DFT (LDA) predicts that P_Se in ordered Cd0.75Hg0.25Se0.25Te0.75 (space group No. 160) (substituted fraction x = 1/4) (remark: doubtful) has a substitution energy of 1.36 eV.
DFT (LDA) predicts that Cl_Se (next to 2 Ti and 1 Zr) in a sheet of ordered Zr0.5Ti0.5Se2 (substituted fraction x = 1/24) (remark: doubtful: it includes the strain energy of another functional's geometry) has a substitution energy of -1.26 eV.
PET-OMat-S (machine-learned potential) predicts that Mn_Co in Al3Co3NbTi (space group No. 166) (substituted fraction x = 1/12) has a substitution energy of 0.18 eV.
SevenNet-0 (machine-learned potential) gives Se_N (next to 3 Hf and 3 Ti) in HfN3Ti2 (space group No. 164) (substituted fraction x = 1/12) a substitution energy of 4.38 eV.
PBE+D3(BJ) predicts that Lu_Zr in MoS4Zr (space group No. 59) (substituted fraction x = 1/4) (remark: doubtful) has a substitution energy of 0.68 eV.
r2SCAN+D3(BJ)-ATM gives Ge_Si (next to 1 Hf, 2 Si, 4 Ti and 2 Zr) in ordered Hf0.25Zr0.25Ti0.5Si (space group No. 2) (substituted fraction x = 1/16) (remark: doubtful: it includes the strain energy of another functional's geometry) a substitution energy of 0.30 eV.
DFT-PBEsol predicts that As_Pb in In4PbSn3 (space group No. 121) (substituted fraction x = 1/4) has a substitution energy of -0.25 eV.
DFT-r2SCAN gives In substituting for Cd in Cd2HgS3 (space group Imm2) (under -0.75% of biaxial strain in the (001) plane, 1 in 10) (remark: doubtful: it includes the strain energy of another functional's geometry) a substitution energy of 0.65 eV.
DFT-PBE predicts that In_Sn in As2BeSn (space group No. 160) (substituted fraction x = 1/7) has a substitution energy of 0.15 eV.
DFT-PBE gives Ge substituting for Ga (site 1 of 5) in Ga5AlAs6 (space group P3m1) (1 in 15) (remark: doubtful) a substitution energy of 1.02 eV.
PET-OMat-S (machine-learned potential) gives Al_Si in sinoite (disilicon dinitride oxide) (substituted fraction x = 1/12) a substitution energy of 0.60 eV.
DFT-r2SCAN predicts that Bi substituting for Cd (site 2 of 2) in Cd2SeSO8 (space group Pm) (1 in 4) (remark: doubtful: it includes the strain energy of another functional's geometry) has a substitution energy of 2.20 eV.
DFT-PBEsol gives Ba_K in KO3Pd2 (space group No. 166) (substituted fraction x = 1/8) a substitution energy of -1.67 eV.
DFT-PBE predicts that Al_Sc in zincblende scandium mononitride (space group No. 216) (substituted fraction x = 1/16) (remark: doubtful: it includes the strain energy of another functional's geometry) has a substitution energy of 1.02 eV.
DFT-PBE gives Ag_Cu in CuGaTe2 (copper gallium telluride) (space group No. 166) (substituted fraction x = 1/7) a substitution energy of -0.06 eV.
DFT-PBEsol gives Re_Nb in C11b niobium disilicide (substituted fraction x = 1/9) a substitution energy of -0.17 eV.